First-principles data

RbFeMo<sub>2</sub>O<sub>8</sub> in #147 by MACE-MPA-0 (machine-learned potential) (remark: not the ground state) → atomic volume 19.4 Å^3/atom
alpha-cristobalite GeO<sub>2</sub> in #92, (101)-oriented surface, 4.1 Å slab by SCAN+rVV10 (remark: doubtful: it includes the strain energy of another functional's geometry) → surface energy 0.47 J m⁻²
Ag<sub>2</sub>InGaSe<sub>2</sub>Te<sub>2</sub> in #5, Sb replacing Se (SbSe), 1 out of 8 by LDA → calculated energy separation between the highest filled and lowest empty states 0.000 eV
KInW<sub>2</sub>O<sub>8</sub> in #164, neutral H at an interstitial site (H<sub>i</sub>), calculated in a cell of 36 atoms by MS-PBEl → total spin moment m<sub>s</sub> of the cell 1 μ_B
KTlS<sub>3</sub> in #9 by HSE06 → calculated max. energy gap near E<sub>F</sub> 1.852 eV, calculated energy separation between the highest filled and lowest empty states 1.852 eV
YZrZn<sub>2</sub> in #123, (110)-oriented surface, 7.2 Å slab by PBEsol → surface energy 1.40 J m⁻²
V3Mo4 in I4/mmm by LDA → mean density of states in a window of roughly ±0.2 eV centred on E<sub>F</sub> 0.589 states/eV per atom
Ruddlesden-Popper Ba2ZrO4 in I4/mmm, Ta substituting for Ba, 1 in 10 by HSE06 (remark: doubtful: it includes the strain energy of another functional's geometry) → substitution energy E<sub>sub</sub> 6.55 eV
V<sub>3</sub>WMn<sub>4</sub> in #47 by HSE06 → mean density of states in a window of roughly ±0.4 eV centred on E<sub>F</sub> 0.354 states/eV per atom
Ag<sub>2</sub>CO<sub>3</sub> in #174, Ge replacing C (GeC) (site 3 of 3), 1 out of 6 by LDA → calculated max. energy gap near E<sub>F</sub> 0.409 eV, calculated energy separation between the highest filled and lowest empty states 0.409 eV [lab value: undoped Ag2CO3 (monoclinic, P21/m): band gap = 2.5 eV]
Na<sub>2</sub>YInI<sub>6</sub> in #146, Mn replacing Na (MnNa) (site 2 of 2), 1 out of 6 by DD-RSH-CAM → calculated max. energy gap near E<sub>F</sub> 2.090 eV, calculated energy separation between the highest filled and lowest empty states 1.717 eV, total spin moment m<sub>s</sub> of the cell 4 μ_B, largest local spin magnetic moment μ<sub>spin</sub> 4.571 μ_B
TiV<sub>2</sub> in #139, (110)-oriented surface, 8.6 Å slab by BEEF-vdW → mean density of states in a window of roughly ±0.2 eV centred on E<sub>F</sub> 1.612 states/eV per atom
TiRhSi, film with its surfaces parallel to the (100) planes, approximately 12 Å thick, with Nb on the outermost Ti sites by PBEsol → total magnetic moment per atom 0.05 μ_B/atom
alpha-Na<sub>3</sub>AlF<sub>6</sub>, Ge replacing Al (GeAl), 1 out of 4 by r2SCAN+rVV10 → calculated max. energy gap near E<sub>F</sub> 4.903 eV, calculated energy separation between the highest filled and lowest empty states 0.779 eV
tetragonal BaMoO<sub>4</sub>, Mg replacing Mo (MgMo), 1 out of 4 by PBEsol+U (remark: doubtful: the result may owe much to the strain of another method's geometry) → total spin moment m<sub>s</sub> of the cell 2 μ_B, largest local spin magnetic moment μ<sub>spin</sub> 0.426 μ_B
SrTaNiAs<sub>2</sub> in #22 by r2SCAN+rVV10 → mean density of states in a window of roughly ±0.4 eV centred on E<sub>F</sub> 0.649 states/eV per atom